DFT results

Within vdW-DF, the (100) surface of Zr2Ni2Sn (P42/mnm) (3.5 Å film) (remark: doubtful: it includes the strain energy of another functional's geometry) is found to have a surface energy of 1.83 J/m2.
A neutral Y-on-Fe antisite in Y3Fe4Si4 (I-43m) (33-atom supercell) was studied in HISS, where its mean density of states in a window of roughly ±0.4 eV centred on EF equals 0.362 states/eV per atom.
Mg2Ta2O7 (P-1) was studied in HSE06, where its computed band gap equals 5.50 eV.
La2CuSi (R3m) was studied in HSE06, where its mean density of states in a window of roughly ±0.4 eV centred on EF equals 0.571 states/eV per atom.
Zr4AsSe2S3 (C2/m) was studied in PBEsol, where its mean atomic volume equals 21.2 Å³ per atom.
The (110) facet of Rb2TeO2F4 (C2/m) (film thickness 20.7 Å) was studied in vdW-DF3-opt1 (remark: doubtful: it includes the strain energy of another functional's geometry), where its surface energy equals 0.28 J/m2.
Within SevenNet-0+D3(BJ) (machine-learned potential), a neutral S-on-Pt antisite in HfTiPtS6 (P3m1) (36-atom cell, from the pure elements) is found to have a defect formation enthalpy ΔHf of 2.60 eV.
Within r2SCAN, the (110) facet of Ga2PBi (I-42d) (film thickness 6.2 Å) is found to have an ionization potential (IP) of 4.70 eV.
InSbSTe2 (Pm) was studied in PET-MAD-S 1.6+D3(BJ) (machine-learned potential), where its mean atomic volume equals 28.6 Å³ per atom.
A neutral Zn interstitial in LaZnSi (P63/mmc) (24-atom cell, from the pure elements) was studied in HSE06 (remark: doubtful: it includes the strain energy of another functional's geometry), where its defect formation enthalpy ΔHf equals 1.26 eV.
The (010) surface of NiWO4 (P21/c) (4.7 Å film) was studied in BEEF-vdW, where its magnetic moment equals 0.33 μB/atom.
Within r2SCAN, MgZnSe2 (P3m1) is found to have an a of 4.097 Å and a lattice parameter c of 20.16 Å.
Ti-site Nb in TiSi2 (P3_212) (substituted fraction x = 1/9) was studied in SCAN+rVV10, where its mean density of states in a window of roughly ±0.4 eV centred on EF equals 0.364 states/eV per atom.
A neutral Al-on-Ru antisite (site 1 of 2) in Ru2RhCo3Al6 (Pm) (36-site supercell, all Δμ = 0 relative to the elemental phases) was studied in PET-OMat-S (machine-learned potential), where its defect formation enthalpy ΔHf equals 1.26 eV.
Within r2SCAN, CdZn4Se3Te2 (C2) is found to have a mean atomic volume of 26.2 Å³ per atom.
HoCu2Si2 (I4/mmm) was studied in PBEsol, where its a equals 3.923 Å and its lattice parameter c equals 9.882 Å. Measurements on it find a = 3.951, c = 9.972 Å (ThCr2Si2 type, powder, 300 K, X-ray diffraction).
Within r2SCAN, AgAuCu4Ga2Te8 (Imm2) is found to have a ΔEf of -0.19 eV atom⁻¹.
Within HSE06, the (100) facet of V2GeO6 (C2/m) (film thickness 20.6 Å) (remark: doubtful: it includes the strain energy of another functional's geometry) is found to have a surface energy of 0.58 J/m2.
Within HSE06, the (0001) facet of 1T-Li2NiO2 (film thickness 9.9 Å) is found to have a maximum local spin moment of 1.686 μB.
Within r2SCAN+D3(BJ)-ATM, the (100) facet of Rb2VCl3F (Immm) (film thickness 6.3 Å) (remark: not the ground state) is found to have a conduction band minimum below the vacuum level of 1.59 eV.
Zn-site Ag in Gd2ZnO4 (C2/m) (substituted fraction x = 1/4) was studied in r2SCAN, where its total spin moment ms of the cell equals 57 μB and its maximum local spin moment equals 6.918 μB.
Within PET-OMAD-S (machine-learned potential), a neutral Al-on-In antisite (site 1 of 3) in In3Ga3AlSb7 (P1) (28-atom cell, from the pure elements) is found to have a defect formation enthalpy ΔHf of -0.08 eV.
Zr-site Hf (15-fold site) in Zr2CoGe2 (C2/m) (12.5% Hf doping) was studied in HISS, where its mean density of states in a window of roughly ±0.4 eV centred on EF equals 0.386 states/eV per atom.
Within r2SCAN+SOC, the (11-20) facet of Au2Sb (P6_3/mmc) (film thickness 4.2 Å) (remark: doubtful) is found to have a vacuum work function of 4.81 eV.